ZnTi2Sn2O7 (space group C2/c) / r2SCAN+rVV10 / exfoliation energy normalised by in-plane area: 30.7 meV Å⁻² / E_exf: 95 meV atom⁻¹ / interlayer binding energy without relaxation of the isolated layer: 37.2 meV Å⁻²
SrV2F12 (space group P-4m2) / r2SCAN+rVV10 / exfoliation energy normalised by in-plane area: 9.4 meV Å⁻² / E_exf: 17 meV atom⁻¹ / ionization potential of the 2D sheet: 10.28 eV / electron affinity (EA) of a single layer: 6.93 eV
Pd5SbSe2 (space group I4/mmm, No. 139) / r2SCAN+rVV10 / exfoliation energy normalised by in-plane area: 33.0 meV Å⁻² / E_exf: 68 meV atom⁻¹ / density of states D(E_F) of the free-standing layer: 0.51 per eV per atom / monolayer WF: 4.97 eV / single-layer thickness (outermost atoms, center to center): 6.76 Å
Pd2IrTe6 (space group P-31m, No. 162) / r2SCAN+rVV10 / exfoliation energy normalised by in-plane area: 41.4 meV Å⁻² / E_exf: 193 meV atom⁻¹ / density of states D(E_F) of the free-standing layer: 0.31 per eV per atom / monolayer WF: 5.04 eV / single-layer thickness (outermost atoms, center to center): 2.91 Å
ZnZrCl6 (space group P-31c, No. 163) / r2SCAN+rVV10 / exfoliation energy normalised by in-plane area: 11.7 meV Å⁻² / E_exf: 49 meV atom⁻¹ / ionization potential of the 2D sheet: 8.31 eV / electron affinity (EA) of a single layer: 4.59 eV
SbTe2 (space group Cmce, No. 64) / r2SCAN+rVV10 / exfoliation energy normalised by in-plane area: 20.3 meV Å⁻² / E_exf: 105 meV atom⁻¹ / interlayer binding energy without relaxation of the isolated layer: 30.4 meV Å⁻² / density of states D(E_F) of the free-standing layer: 0.63 per eV per atom / monolayer WF: 5.19 eV
Sn3Se3S (space group P21/m, No. 11) / r2SCAN+rVV10 / exfoliation energy normalised by in-plane area: 30.0 meV Å⁻² / E_exf: 89 meV atom⁻¹ / ionization potential of the 2D sheet: 5.06 eV
copper antimony diselenide (CuSbSe2) (space group Pnma, No. 62) / r2SCAN+rVV10 / exfoliation energy normalised by in-plane area: 45.1 meV Å⁻² / E_exf: 142 meV atom⁻¹ / ionization potential of the 2D sheet: 4.29 eV / electron affinity (EA) of a single layer: 3.97 eV
Cr2TaTe6 (space group C2/m, No. 12) / r2SCAN+rVV10 / exfoliation energy normalised by in-plane area: 20.3 meV Å⁻² / E_exf: 83 meV atom⁻¹ / exfoliation energy from a more stable stacking: 22.6 meV Å⁻² / density of states D(E_F) of the free-standing layer: 0.26 per eV per atom / monolayer WF: 5.18 eV
Na2CeI6 (space group R-3, No. 148) / r2SCAN+rVV10 / exfoliation energy normalised by in-plane area: 11.0 meV Å⁻² / E_exf: 63 meV atom⁻¹ / ionization potential of the 2D sheet: 7.03 eV
PbC12N4H10Cl2 (space group P-1, No. 2) / r2SCAN+rVV10 / exfoliation energy normalised by in-plane area: 13.9 meV Å⁻² / E_exf: 31 meV atom⁻¹ / ionization potential of the 2D sheet: 5.33 eV
La4S3 (space group R-3m) / r2SCAN+rVV10 / exfoliation energy normalised by in-plane area: 89.9 meV Å⁻² / E_exf: 188 meV atom⁻¹ / exfoliation energy from a more stable stacking: 96.3 meV Å⁻² / density of states D(E_F) of the free-standing layer: 0.44 per eV per atom / monolayer WF: 3.23 eV